Within GGA-PBEsol, TlBPAs (R3m) (-3% biaxial strain in the (11-20) plane) is found to have a N(EF) of 0.117 states/eV per atom, a strain-induced change in total energy of 16.72 meV/atom and an average in-plane normal stress (+ tensile, − compressive) of -4.714 GPa. Within GGA-PBE, YScSi2O7 (C2) (+1.5% biaxial strain in the (001) plane) is found to have a distance from scandium to the furthest atom in its first coordination sphere of 2.159 Å and a strain perpendicular to the (001) plane of -1.550 %.